DFT results

r²SCAN ΔSCF on r²SCAN+rVV10 geometries run on Mo(110), with half a layer of O in threefold hollows (2×1), surface Mo atom (bonded to 2 O and 10 Mo, and to Cl of the adsorbate; 1.1 Å below the adsorbate-free surface's top heavy atom) beside intact adsorbed AlMe2Cl, coverage 0.89 per nm² (remark: its lab check passed, but had no case like this; at best metastable, as a reacted form is lower) finished: Fermi-referenced Mo 3d5/2 XPS binding energy calibrated to a single measured peak = 228.33 eV, XPS chemical shift of Mo 3d5/2 from the substrate component = 0.43 eV, initial-state part of BE(Mo 3d5/2) − BE(substrate Mo 3d5/2) = 0.53 eV, relaxation contribution to the Mo 3d5/2 chemical shift with respect to the substrate peak = -0.10 eV